At the EV93 level, Ba_Cs in CsAlTe3 (space group P2_1/c, no. 14) (1 in every 8 substituted) shows a net spin moment of the cell of 1.007 μB and a largest spin moment on one atom of 0.270 μB. At the PBEsol+SOC level, Ti2Nb2Mo2CoCu (space group P-4m2) shows a net magnetic moment of 0.06 μB/atom.